LiMg3W2Pd18 [I4mm]; MACE-MPA-0 (machine-learned potential); cell volume per atom: 15 Å³ per atom